Relaxed structures from a DFT study of Si on P's site at the Ga core of the perfect 60° dislocation in GaP (F-43m)

They can include metastable forms and reference structures, such as a clean host or a free molecule. Learned potentials proposed many of the starting structures, and made any amorphous part.

The defect in the dipole's cell (Ga288P287Si, charge -1), relaxed in r2SCAN:
576
Lattice="18.2202 -18.9769 -0.8794 21.7806 18.9769 0.4988 0 0 15.4207" pbc="T T T"
P 23.85 -0.42 -0.239
P 22.124 -3.569 -0.004
Ga 17.624 -2.77 -0.019
Ga 24.341 -2.763 -0.003
P 20.07 -6.726 0.142
Ga 22.288 -5.937 0.121
P 15.475 -3.608 0.065
P 19.857 -16.212 0.191
Ga 15.508 -15.423 0.246
Ga 22.144 -15.416 0.19
P 22.302 -13.042 0.216
Ga 17.868 -12.254 0.244
Ga 24.575 -12.281 0.233
P 17.909 -9.891 0.245
P 24.626 -9.884 0.21
Ga 20.125 -9.092 0.201
Ga 26.882 -9.076 0.248
P 26.887 -6.652 0.184
Ga 15.64 -5.955 0.201
Ga 29.144 -5.756 0.244
P 29.183 -3.296 0.16
P 15.655 -13.062 0.304
P 10.665 -0.66 0.263
Ga 13.531 -9.119 0.359
P 13.475 -6.791 0.36
Ga 11.189 -2.929 0.384
P 11.334 -9.891 0.484
Ga 31.663 -2.644 0.451
Ga 9.11 -6.132 0.588
P 38.902 -0.421 0.638
P 6.886 -6.783 0.693
P 9.099 -3.844 0.707
P 32.33 -0.336 0.74
Ga 34.613 0.408 0.656
Ga 4.984 -2.749 0.842
P 35.072 2.753 0.807
Ga 33.124 6.773 0.926
P 5.524 -0.431 1.035
Ga 7.871 0.296 1.043
Ga 1.177 0.418 1.012
Ga 30.9 3.847 0.983
P 30.894 6.137 1.034
P 8.493 2.628 1.105
P 28.736 3.057 1.135
Ga 28.671 9.88 1.123
Ga 10.915 3.315 1.227
P 10.885 5.77 1.208
Ga 26.503 6.807 1.199
P 13.138 9.077 1.229
P 26.464 9.132 1.217
P 24.343 5.944 1.304
Ga 13.13 6.654 1.279
P 19.879 9.074 1.328
Ga 15.396 9.865 1.306
Ga 22.094 9.882 1.305
P 22.15 12.244 1.335
P 15.46 12.251 1.314
Ga 24.364 13.067 1.296
P 15.627 2.724 1.406
P 22.324 2.748 1.446
Ga 17.843 3.538 1.434
Ga 24.477 3.592 1.354
P 17.7 5.908 1.355
Ga 19.917 6.708 1.352
Ga 17.727 13.032 1.352
P 17.922 15.401 1.41
P 24.537 15.423 1.374
Ga 20.206 16.212 1.421
P 13.868 -0.514 1.492
Ga 16.018 0.366 1.588
P 20.536 -0.425 1.672
P 27.177 -0.336 1.666
Ga 22.706 0.4 1.654
Ga 29.127 0.858 1.735
P 18.763 -3.575 1.931
Ga 20.951 -2.773 1.894
P 25.582 -3.512 1.968
Ga 14.351 -2.813 1.974
Ga 27.839 -2.649 2.007
Ga 18.789 -15.41 2.128
Ga 21.196 -12.249 2.145
P 21.247 -9.877 2.131
Ga 23.488 -9.092 2.127
P 16.75 -6.744 2.129
P 23.454 -6.71 2.064
Ga 18.94 -5.935 2.062
Ga 25.692 -5.897 2.087
P 16.546 -16.234 2.163
P 18.956 -13.045 2.165
Ga 14.599 -12.246 2.244
P 28.002 -9.92 2.194
Ga 16.812 -9.098 2.177
P 30.273 -6.619 2.205
P 14.617 -9.904 2.272
Ga 12.376 -6.031 2.304
P 12.26 -3.712 2.29
Ga 10.231 -9.157 2.433
Ga 32.565 -5.891 2.351
P 32.724 -3.505 2.406
P 10.206 -6.852 2.49
Ga 35.071 -2.756 2.466
Ga 5.846 -5.966 2.643
P 35.592 -0.421 2.594
Ga 37.873 0.397 2.579
Ga 31.36 0.677 2.632
P 5.934 -3.629 2.744
Ga 8.147 -2.972 2.674
Ga 34.097 3.635 2.749
P 34.176 5.967 2.831
P 2.214 -0.401 2.933
P 31.894 2.957 2.861
P 8.766 -0.705 2.996
Ga 4.504 0.409 2.962
P 5.015 2.749 2.995
Ga 7.367 3.472 3.027
P 7.47 5.87 3.047
Ga 29.8 6.85 2.983
P 29.774 9.156 3.034
Ga 27.651 3.772 3.085
P 27.606 6.084 3.118
Ga 9.755 6.624 3.115
Ga 12.014 9.923 3.136
P 12.177 2.608 3.193
P 14.309 5.881 3.229
Ga 23.234 6.733 3.234
P 16.527 9.068 3.24
P 23.189 9.089 3.224
Ga 25.38 9.916 3.157
P 25.415 12.256 3.207
Ga 12.624 0.237 3.31
P 25.576 2.805 3.295
Ga 14.413 3.491 3.294
P 21.043 5.918 3.284
Ga 16.549 6.688 3.272
Ga 18.765 9.863 3.257
P 18.83 12.233 3.276
Ga 21.07 13.039 3.273
P 21.266 15.402 3.337
Ga 23.512 16.237 3.319
P 19.007 2.744 3.384
Ga 21.195 3.556 3.358
P 17.199 -0.43 3.562
P 23.872 -0.412 3.617
Ga 19.373 0.389 3.559
Ga 26.012 0.482 3.556
Ga 17.623 -2.771 3.836
P 15.474 -3.609 3.92
P 22.129 -3.565 3.851
Ga 24.347 -2.756 3.852
P 19.859 -16.212 4.048
Ga 22.145 -15.415 4.046
P 20.073 -6.724 3.997
P 26.886 -6.652 4.039
Ga 22.291 -5.934 3.976
P 29.171 -3.296 4.017
Ga 15.502 -15.424 4.102
P 22.303 -13.042 4.072
Ga 17.867 -12.254 4.1
Ga 24.576 -12.281 4.088
P 17.91 -9.891 4.1
P 24.627 -9.883 4.065
Ga 20.125 -9.091 4.056
Ga 26.882 -9.075 4.103
Ga 15.639 -5.956 4.056
Ga 29.14 -5.757 4.101
P 10.665 -0.658 4.118
P 15.652 -13.062 4.159
Ga 13.529 -9.123 4.214
P 13.473 -6.794 4.215
Ga 11.189 -2.928 4.24
P 11.332 -9.898 4.337
Ga 31.627 -2.631 4.321
Ga 9.11 -6.13 4.444
P 6.885 -6.776 4.549
P 38.907 -0.425 4.495
P 32.221 -0.302 4.547
Ga 34.549 0.422 4.52
P 9.1 -3.842 4.562
Ga 4.984 -2.75 4.699
P 35.059 2.757 4.662
Ga 30.912 3.808 4.82
Ga 33.123 6.765 4.78
P 5.524 -0.431 4.892
Ga 7.872 0.296 4.899
Ga 1.182 0.418 4.867
P 30.897 6.107 4.878
P 8.493 2.628 4.961
P 28.751 3.012 4.984
Ga 28.667 9.89 4.981
Ga 10.915 3.315 5.083
P 10.885 5.771 5.063
Ga 13.131 6.655 5.133
Ga 26.493 6.824 5.052
P 13.138 9.08 5.084
P 26.46 9.145 5.072
Ga 24.466 3.595 5.216
P 17.702 5.906 5.212
P 24.339 5.948 5.16
Ga 19.919 6.707 5.209
P 19.88 9.074 5.185
Ga 15.395 9.87 5.157
Ga 22.096 9.881 5.161
P 22.151 12.243 5.191
P 15.459 12.26 5.163
Ga 17.729 13.03 5.207
Ga 24.366 13.065 5.154
P 24.537 15.421 5.232
P 13.869 -0.515 5.348
P 15.629 2.723 5.261
P 22.317 2.748 5.301
Ga 17.845 3.536 5.29
P 17.926 15.398 5.268
Ga 20.21 16.209 5.276
Ga 16.019 0.365 5.444
P 20.535 -0.426 5.523
P 27.172 -0.34 5.539
Ga 22.705 0.401 5.502
Ga 20.951 -2.773 5.748
P 18.763 -3.575 5.785
P 25.581 -3.513 5.824
Ga 14.352 -2.813 5.83
Ga 29.073 0.881 5.839
P 23.453 -6.71 5.919
Ga 18.94 -5.936 5.916
Ga 25.691 -5.897 5.944
Ga 27.841 -2.658 5.878
P 16.541 -16.235 6.017
Ga 18.786 -15.411 5.982
P 18.955 -13.045 6.02
Ga 21.195 -12.249 6
P 21.247 -9.877 5.986
P 28.002 -9.92 6.05
Ga 16.812 -9.098 6.032
Ga 23.487 -9.092 5.983
P 16.749 -6.745 5.983
Ga 14.599 -12.245 6.102
P 14.617 -9.904 6.128
P 30.272 -6.619 6.061
P 12.26 -3.713 6.145
Ga 12.376 -6.032 6.159
Ga 32.564 -5.888 6.203
Ga 10.231 -9.159 6.287
P 10.206 -6.854 6.344
P 32.721 -3.502 6.253
Ga 35.068 -2.755 6.32
P 35.575 -0.418 6.433
Ga 37.861 0.397 6.425
Ga 5.846 -5.967 6.503
Ga 8.147 -2.972 6.53
Ga 31.374 0.689 6.535
P 5.935 -3.63 6.602
Ga 34.101 3.637 6.614
P 31.896 2.967 6.723
P 34.176 5.968 6.688
P 2.212 -0.401 6.79
Ga 4.503 0.409 6.818
Ga 29.803 6.844 6.824
P 8.766 -0.706 6.852
P 5.014 2.748 6.851
Ga 7.367 3.471 6.883
Ga 27.644 3.786 6.916
P 7.469 5.87 6.902
P 29.774 9.152 6.882
P 12.177 2.607 7.048
P 27.603 6.093 6.959
Ga 9.755 6.624 6.971
Ga 12.014 9.924 6.991
Ga 25.381 9.912 7.02
P 25.575 2.801 7.146
Ga 14.414 3.491 7.149
P 14.309 5.881 7.083
P 21.044 5.917 7.142
Ga 16.548 6.689 7.126
Ga 23.235 6.734 7.094
P 16.526 9.07 7.092
P 23.189 9.089 7.082
Ga 18.765 9.864 7.112
P 18.829 12.234 7.132
P 25.416 12.253 7.067
Ga 21.069 13.04 7.129
Ga 12.624 0.237 7.165
P 19.009 2.743 7.242
Ga 21.196 3.555 7.218
P 21.264 15.402 7.196
Ga 23.51 16.238 7.175
P 17.201 -0.43 7.417
Ga 19.378 0.389 7.415
Ga 25.984 0.469 7.422
P 23.851 -0.419 7.471
P 22.125 -3.568 7.705
Ga 17.624 -2.771 7.692
Ga 24.342 -2.762 7.708
Ga 22.288 -5.937 7.831
P 15.475 -3.609 7.776
P 19.854 -16.213 7.903
Ga 22.142 -15.416 7.901
P 22.301 -13.043 7.927
Ga 24.574 -12.282 7.943
P 24.626 -9.885 7.92
Ga 20.124 -9.093 7.911
P 20.07 -6.726 7.852
P 26.885 -6.653 7.895
Ga 15.64 -5.956 7.911
P 29.176 -3.297 7.877
Ga 15.501 -15.426 7.96
P 15.652 -13.064 8.015
Ga 17.866 -12.255 7.956
P 17.908 -9.892 7.955
Ga 26.881 -9.077 7.959
Ga 29.141 -5.758 7.96
P 10.666 -0.66 7.973
Ga 13.529 -9.122 8.07
P 13.474 -6.793 8.07
Ga 11.189 -2.929 8.095
P 11.332 -9.896 8.193
Ga 31.649 -2.636 8.186
Ga 9.11 -6.133 8.299
P 38.889 -0.421 8.348
P 6.887 -6.785 8.405
P 9.1 -3.845 8.418
P 32.268 -0.318 8.397
Ga 34.57 0.409 8.386
P 35.063 2.751 8.52
Ga 4.984 -2.75 8.554
Ga 33.121 6.767 8.637
P 5.525 -0.431 8.747
Ga 1.17 0.418 8.721
Ga 30.896 3.83 8.674
P 30.892 6.124 8.729
Ga 7.872 0.296 8.754
P 8.493 2.628 8.816
P 28.729 3.044 8.819
Ga 28.671 9.878 8.837
Ga 10.915 3.314 8.938
P 10.885 5.77 8.918
Ga 26.506 6.801 8.917
P 13.138 9.078 8.938
P 26.465 9.128 8.931
P 24.343 5.945 9.017
Ga 13.13 6.654 8.988
P 19.879 9.074 9.04
Ga 15.394 9.87 9.009
Ga 22.094 9.882 9.017
P 22.15 12.243 9.047
P 15.456 12.259 9.015
Ga 24.364 13.066 9.009
P 15.628 2.723 9.117
Ga 17.843 3.537 9.145
Ga 24.476 3.593 9.074
P 17.7 5.908 9.066
Ga 19.917 6.708 9.064
Ga 17.724 13.036 9.061
P 17.915 15.404 9.128
P 24.537 15.421 9.087
Ga 20.2 16.213 9.131
P 13.868 -0.515 9.203
P 22.324 2.747 9.159
Ga 16.018 0.365 9.298
P 20.537 -0.425 9.382
P 27.163 -0.346 9.385
Ga 22.708 0.399 9.367
Ga 29.088 0.872 9.536
P 18.763 -3.576 9.641
Ga 20.951 -2.773 9.605
P 25.575 -3.518 9.678
Ga 14.351 -2.814 9.684
Ga 27.834 -2.666 9.732
Ga 18.781 -15.413 9.839
P 21.245 -9.879 9.841
Ga 23.485 -9.095 9.838
P 16.749 -6.745 9.839
P 23.45 -6.713 9.774
Ga 18.939 -5.936 9.772
Ga 25.687 -5.902 9.799
P 16.537 -16.238 9.876
P 18.953 -13.047 9.876
Ga 21.193 -12.251 9.855
P 28.001 -9.924 9.905
Ga 16.811 -9.098 9.888
P 30.271 -6.626 9.916
Ga 14.596 -12.247 9.957
P 14.616 -9.905 9.983
Ga 12.376 -6.033 10.014
P 12.26 -3.714 10.001
Ga 10.231 -9.161 10.143
Ga 32.563 -5.888 10.056
P 32.708 -3.515 10.126
P 10.206 -6.856 10.2
Ga 35.05 -2.746 10.181
P 35.563 -0.411 10.32
Ga 37.845 0.393 10.288
Ga 31.323 0.677 10.343
Ga 5.847 -5.968 10.355
Ga 8.147 -2.972 10.385
P 5.935 -3.631 10.456
Ga 34.089 3.629 10.47
P 34.175 5.963 10.542
P 2.211 -0.401 10.64
P 31.885 2.96 10.551
P 8.766 -0.706 10.707
Ga 4.501 0.409 10.67
P 5.013 2.748 10.705
Ga 7.366 3.471 10.737
Ga 29.808 6.833 10.691
P 29.776 9.143 10.743
Ga 27.669 3.743 10.805
P 7.468 5.868 10.757
P 27.615 6.061 10.829
Ga 9.754 6.622 10.825
Ga 12.013 9.921 10.845
P 12.176 2.607 10.903
P 14.308 5.882 10.938
Ga 23.235 6.733 10.948
P 16.524 9.072 10.946
P 23.189 9.088 10.937
Ga 25.381 9.913 10.87
P 25.415 12.253 10.919
Ga 12.624 0.237 11.02
P 25.581 2.798 11.008
Ga 14.413 3.491 11.005
P 21.043 5.917 10.996
Ga 16.547 6.691 10.981
Ga 18.763 9.865 10.966
P 18.827 12.235 10.985
Ga 21.067 13.041 10.982
P 21.263 15.403 11.047
Ga 23.509 16.238 11.028
P 19.008 2.744 11.096
Ga 21.197 3.555 11.072
P 17.199 -0.43 11.272
P 23.871 -0.415 11.332
Ga 19.373 0.389 11.27
Ga 26.013 0.473 11.283
Ga 17.623 -2.771 11.547
P 15.474 -3.61 11.631
P 22.127 -3.567 11.561
Ga 24.345 -2.76 11.564
P 20.071 -6.725 11.707
P 26.875 -6.668 11.75
Ga 22.289 -5.936 11.686
P 29.151 -3.339 11.725
P 19.856 -16.213 11.756
Ga 15.49 -15.425 11.815
Ga 22.142 -15.417 11.755
P 22.3 -13.045 11.782
Ga 17.865 -12.254 11.81
Ga 24.572 -12.285 11.798
P 17.909 -9.892 11.81
P 24.621 -9.89 11.775
Ga 20.124 -9.092 11.767
Ga 26.875 -9.085 11.814
Ga 15.639 -5.957 11.766
Ga 29.125 -5.773 11.81
P 10.665 -0.66 11.829
P 15.652 -13.063 11.87
Ga 13.527 -9.124 11.925
P 13.473 -6.795 11.925
P 11.331 -9.902 12.048
Ga 11.189 -2.929 11.95
Ga 31.589 -2.617 12.039
Ga 9.11 -6.132 12.153
P 38.903 -0.423 12.197
P 6.887 -6.783 12.259
P 9.1 -3.844 12.272
Si 32.121 -0.295 12.297
Ga 34.465 0.417 12.254
Ga 4.983 -2.75 12.408
P 35.058 2.747 12.377
Ga 30.917 3.787 12.529
Ga 33.121 6.76 12.491
P 5.523 -0.431 12.601
Ga 7.87 0.295 12.609
Ga 1.176 0.417 12.574
P 30.898 6.091 12.591
P 8.492 2.628 12.671
P 28.77 2.962 12.705
Ga 28.671 9.881 12.69
Ga 10.914 3.315 12.793
P 10.884 5.77 12.773
Ga 13.13 6.655 12.844
Ga 26.501 6.811 12.762
P 13.137 9.078 12.794
P 26.464 9.135 12.782
Ga 24.475 3.591 12.931
P 17.7 5.909 12.921
P 24.343 5.944 12.871
Ga 19.917 6.708 12.919
P 19.878 9.075 12.894
Ga 15.394 9.872 12.866
Ga 22.094 9.883 12.871
P 22.149 12.244 12.901
P 15.456 12.259 12.872
Ga 17.724 13.034 12.916
Ga 24.364 13.065 12.863
P 24.536 15.421 12.941
P 15.628 2.724 12.972
P 22.322 2.748 13.013
Ga 17.844 3.538 13
P 17.921 15.4 12.975
Ga 20.203 16.211 12.984
P 13.869 -0.515 13.058
P 20.533 -0.426 13.234
P 27.194 -0.348 13.248
Ga 16.018 0.366 13.154
Ga 22.703 0.399 13.215
P 18.763 -3.576 13.496
P 25.576 -3.519 13.536
Ga 14.352 -2.813 13.54
Ga 20.951 -2.774 13.459
P 23.45 -6.713 13.63
Ga 18.94 -5.936 13.627
Ga 27.837 -2.67 13.577
P 16.544 -16.237 13.725
Ga 18.785 -15.412 13.692
P 18.955 -13.046 13.73
Ga 21.194 -12.251 13.71
P 21.245 -9.878 13.697
Ga 16.812 -9.097 13.742
Ga 23.486 -9.095 13.693
P 16.75 -6.744 13.694
Ga 25.688 -5.902 13.653
Ga 29.085 0.865 13.698
Ga 14.599 -12.244 13.811
P 14.617 -9.902 13.838
P 28.001 -9.923 13.76
P 30.272 -6.625 13.77
Ga 12.376 -6.033 13.869
Ga 32.569 -5.899 13.923
P 12.261 -3.713 13.856
Ga 10.231 -9.16 13.997
P 32.725 -3.53 13.954
Ga 35.062 -2.752 14.027
P 10.206 -6.855 14.054
P 35.599 -0.417 14.129
Ga 37.868 0.393 14.134
Ga 5.846 -5.968 14.21
Ga 8.146 -2.972 14.24
P 5.934 -3.63 14.31
Ga 31.395 0.714 14.343
Ga 34.101 3.638 14.321
P 34.178 5.97 14.401
P 2.21 -0.4 14.498
Ga 4.501 0.409 14.527
P 31.892 2.991 14.463
Ga 29.807 6.836 14.536
P 8.766 -0.706 14.561
P 5.014 2.748 14.56
Ga 7.366 3.471 14.593
Ga 27.666 3.771 14.623
P 7.468 5.868 14.612
P 29.776 9.146 14.594
P 27.608 6.081 14.672
Ga 9.754 6.622 14.681
Ga 12.013 9.922 14.702
Ga 25.382 9.912 14.725
P 12.176 2.608 14.758
P 14.308 5.882 14.793
Ga 16.547 6.691 14.836
Ga 23.236 6.734 14.801
P 16.524 9.072 14.803
P 23.189 9.089 14.791
Ga 18.763 9.865 14.822
P 18.827 12.235 14.841
P 25.416 12.253 14.774
Ga 21.067 13.041 14.838
Ga 12.623 0.237 14.875
P 25.588 2.794 14.857
Ga 14.413 3.491 14.86
Ga 21.196 3.555 14.926
P 21.044 5.918 14.85
P 21.263 15.404 14.903
Ga 23.509 16.239 14.883
P 19.008 2.744 14.951
P 17.201 -0.429 15.128
Ga 19.376 0.39 15.126
Ga 25.987 0.455 15.117
